{"formula": "Bi2Ti4O11", "sg": "C2/c", "xc": "HSE06 with spin-orbit coupling where it matters, over all directions", "average electron effective mass [m_e]": 1.81}
{"formula": "BiO₂ (bismuth oxide)", "sg": "C2/c", "xc": "r2SCAN, over all directions", "average electron effective mass [m_e]": 0.65}